Calculations on the band of the skeletal bend at N bonded to two C and Ti (mixed with the skeletal bend at Ti bonded to three N, two O and three Ru; 2 modes per cell) at the reacting site after the step Ti(NMe2)4 → Ti(NMe2)3* + NMe2* on Ru(0001) with hcp-site O at one-quarter-monolayer coverage in a (2×2) arrangement (1.0 nm² per periodic cell) with r2SCAN+rVV10 (remark: the product may have lower forms) yield a weight of the assigned motion in the band of 32 %.

Calculations on the band of the bend of OH bonded to two Hf (mixed with the antisymmetric Hf-O stretch of OH bonded to two Hf; the 5th highest in wavenumber of 6 such; 3 modes per cell) at the reacting site before the step O-H* + O-HfCl3* → (O)2HfCl2* + HCl (earlier: HfCl4 binds at O-H and loses Cl as HCl) on a-HfO2 surface at a coverage of 6.7 OH/nm² (1.2 nm² per periodic cell) with r2SCAN+rVV10 (remark: one small patch, and a learned potential made the glass) yield a weight of the assigned motion in the band of 72 %.